[GGA-PBEsol] cubic VCaO₃ in #221, under 2.5 GPa: magnetization M = 0.06 μB per atom
[r2SCAN meta-GGA] orthorhombic Tl₂Sr₂NP in #47, under 2 GPa: N(E) within ~0.2 eV of E_F = 0.464 states/eV per atom
[GGA-PBE] CuAu-I ordered InGaAs2 in P-4m2 (remark: doubtful): Debye temperature from elastic constants = 261.3 K
[PET-OMat-S (machine-learned potential)] PtNi3Ge2Si2 in Pm, -1% biaxial strain in the (001) plane: mean atomic volume = 13.6 Å3/atom
[GGA-PBEsol] monoclinic CdSbS₂Br in #12: lowest q = 0 optical phonon frequency ν_opt (minus sign if imaginary) = 35.27 1/cm, ⟨ε_∞⟩ = 9.132, directionally averaged long-wavelength refractive index = 3.022
[MACE-MPA-0 (machine-learned potential)] hexagonal Ba₃SeTe₂ in #187, lattice parameters set to Pb₃SeTe₂ values: bulk modulus K = 71 GPa
[GGA-PBEsol] AsNbO4 in Pna21: maximum distance from Nb to its first-shell neighbors = 2.199 Å
[GGA-PBEsol] rhombohedral AuSbS₂ in #160: mean atomic volume = 24.0 Å3/atom
[CHGNet 0.3.0 (machine-learned potential)] rhombohedral CaSrO₂ in #166: lowest q = 0 optical phonon frequency ν_opt (minus sign if imaginary) = 104.1 1/cm
[BLYP] tetragonal Ti₂LaNaO₆ in #121: mean atomic volume = 12.2 Å3/atom
[GGA-PBE] RhCuCd4 in I422, on the lattice of RhAuCd4 (remark: doubtful: the k-mesh, or the interpolation on it, may be too coarse): N(E) within ~0.2 eV of E_F = 0.169 states/eV per atom
[SevenNet-0 (machine-learned potential)] orthorhombic RuZrPb₂O₆ in #25 (remark: without LO-TO splitting): maximum zone-center phonon frequency (no LO-TO splitting) = 666 1/cm
[AM05] Sn3SiO8 in Pmmm, +2% biaxial strain in the (010) plane, other dimensions held (remark: doubtful: the gap is so narrow that the bands may be crossed or inverted): calculated band gap = 0.10 eV
[GGA-PBE] InGaAlSb3 in P3m1: lowest q = 0 optical phonon frequency ν_opt (minus sign if imaginary) = 34.11 1/cm
[DFT-LDA] KF in Fm-3m: ⟨ε_∞⟩ = 2.097, directionally averaged long-wavelength refractive index = 1.448, birefringence (n_e − n_o) = 0.000 [experiment: electronic permittivity 1.85 (square of refractive index), refractive index 1.362 (rock-salt, at 589 nm, natural crystals)]
[GGA-PBE] delta-NiIn in Pm-3m: density ρ = 9.179 g/cc, avg. NN distance r_NN = 2.732 Å, lattice parameter along the a axis = 3.154 Å, mean bond length between the Ni site and its 12 nearest neighbours = 2.873 Å [experiment: a = 3.093 Å (CsCl type)]